Calculated properties

Al6Co5Mn (space group Cmmm) | PET-OMat-S (machine-learned potential) | lowest optical-branch frequency at the BZ center (negative for an imaginary mode) 147.2 1/cm
Al4CaSc (space group Pmma) | SevenNet-l3i5 (machine-learned potential) | lowest optical-branch frequency at the BZ center (negative for an imaginary mode) 114.6 1/cm
CeCu2P2 (space group I4/mmm) | PET-OMat-S (machine-learned potential) | lowest optical-branch frequency at the BZ center (negative for an imaginary mode) 109.9 1/cm
In4SbSe3 (space group I4/mmm) | PET-OMAD-S (machine-learned potential) | lowest optical-branch frequency at the BZ center (negative for an imaginary mode) 31.01 1/cm
Co4Fe3Ga (space group P4/mmm) | PET-OMat-S (machine-learned potential) | lowest optical-branch frequency at the BZ center (negative for an imaginary mode) 141.2 1/cm
BaO9Sb7 (space group P4/mmm) | DFT (PBEsol) | lowest optical-branch frequency at the BZ center (negative for an imaginary mode) -282.6 1/cm
CuPd4In (space group Cmmm) | DFT (PBEsol) | lowest optical-branch frequency at the BZ center (negative for an imaginary mode) 120.6 1/cm
zirconium silicon telluride, free-standing 2D crystal, +2% uniaxial strain along a shortest lattice vector | CHGNet 0.3.0 (machine-learned potential) | lowest optical-branch frequency at the BZ center (negative for an imaginary mode) 36.90 1/cm